Calculated properties

Q: What does HSE06 give for tetragonal Ba2HfS4 in I4/mmm, No. 139?
A: The calculated band gap is 1.63 eV.

Task: estimate the HSE06 result for monoclinic CaGeCl4 in P2/c, No. 13.
Answer: calculated band gap 4.18 eV

Task: estimate the HSE06 result for GeSe in P-3m1.
Answer: calculated band gap 1.43 eV
When GeSe (orthorhombic distorted rocksalt, Pnma) is measured, the band gap is 1.1 eV.

Q: What does r2SCAN give for trigonal ThInPo in P-3m1, No. 164?
A: The calculated band gap is 0.00 eV.

Task: estimate the HSE06 result for orthorhombic bismuth oxysulphide (Bi2O2S) in Pnnm, No. 58.
Answer: calculated band gap 1.58 eV

Q: What does HSE06 give for tetragonal Rb2CF6 in P-421m, No. 113?
A: The calculated band gap is 7.02 eV.

Task: estimate the r²SCAN+rVV10 result for cubic AgAl5S8 in P4332, No. 212.
Answer: calculated band gap 1.52 eV

Task: estimate the PBE0 result for Sc3AlO6 in R-3.
Answer: calculated band gap 7.08 eV

Task: estimate the r²SCAN+rVV10 result for trigonal LiUTe2 in P-3m1, No. 164.
Answer: calculated band gap 0.00 eV

Task: estimate the HSE06 result for rhombohedral ZnPdF6 in R-3, No. 148.
Answer: calculated band gap 3.92 eV

Task: estimate the r2SCAN result for Mn7Hg2Al10 in P4/nmm.
Answer: calculated band gap 0.00 eV

Q: What does HSE06+D3 give for orthorhombic Zn2HfTiN4 in Pmc21, No. 26?
A: The calculated band gap is 2.46 eV.

Task: estimate the r2SCAN result for trigonal Cu5Zn6S9 in P3m1, No. 156.
Answer: calculated band gap 0.00 eV

Task: estimate the r²SCAN+rVV10 result for Ca3Be2F10 in P-1.
Answer: calculated band gap 7.68 eV

Task: estimate the HSE06 result for tetragonal K6Zn2O5 in P42/mnm, No. 136.
Answer: calculated band gap 2.83 eV

Task: estimate the r²SCAN+rVV10 result for rhombohedral lithium hexafluoroaurate (LiAuF6) in R-3, No. 148.
Answer: calculated band gap 2.62 eV

Q: What does r²SCAN+rVV10 give for hexagonal CaHgO2 in P63/mmc, No. 194?
A: The calculated band gap is 2.81 eV.

Task: estimate the rev-vdW-DF2 result for trigonal SrAs2O6 in P-31m, No. 162.
Answer: calculated band gap 3.44 eV

Task: estimate the HSE06 result for tetragonal TlCuO in I-4m2, No. 119.
Answer: calculated band gap 1.37 eV

Task: estimate the HSE06 result for KAcRh4As4 in C2/m.
Answer: calculated band gap 0.00 eV

Task: estimate the HSE06 result for rhombohedral cobalt(III) oxyhydroxide (CoO2H) in R-3m, No. 166.
Answer: calculated band gap 4.06 eV

Task: estimate the r2SCAN result for hexagonal Cs2Mg2(SO4)3 in P63, No. 173.
Answer: calculated band gap 6.03 eV

Q: What does HSE06 give for hexagonal ordered Ga0.75Al0.25As in P63mc, No. 186?
A: The calculated band gap is 1.68 eV.
In experiments on Ga0.75Al0.25As (alloy, F-43m), the band gap is 1.81 eV (film, 300 K, direct, reflectivity).

Task: estimate the HSE06 result for monoclinic BaCu2S2 in C2/m, No. 12.
Answer: calculated band gap 1.68 eV
Experimentally, BaCu2S2 (α, Pnma) has a band gap of 2.3 eV.